First-principles data

Within harmonic transition-state theory on r2SCAN+rVV10//rev-vdW-DF2, the surface reaction CH2CH(ads) + O(ads) → CH2C(ads) + OH(ads) on Ru(0001) (remark: the same calculation in rev-vdW-DF2 missed its lab check on barriers) is found to have a common logarithm of the rate constant of the forward reaction in s⁻¹ per site, at 200 °C and unit coverages of -0.8, a common logarithm of the rate constant of the forward reaction in s⁻¹ per site, at 300 °C and unit coverages of 1.7, a common logarithm of the rate constant of the forward reaction in s⁻¹ per site, at 400 °C and unit coverages of 3.5 and a log₁₀(k_−1/s⁻¹), reverse step, per site with θ = 1 for each reacting adsorbate, T = 300 °C of 3.6.

CH2CH* dissociation into CH2* and CH* on Mo(111) was studied in harmonic transition-state theory on optB88-vdW//rev-vdW-DF2 (remark: the same calculation in rev-vdW-DF2 missed its lab check on barriers), where its log10 k_fwd (s⁻¹) at 200 °C equals 6.2, its log10 k_fwd (s⁻¹) at 300 °C equals 7.4, its log10 k_fwd (s⁻¹) at 400 °C equals 8.3 and its log₁₀(k_−1/s⁻¹), reverse step, per site with θ = 1 for each reacting adsorbate, T = 300 °C equals 4.5.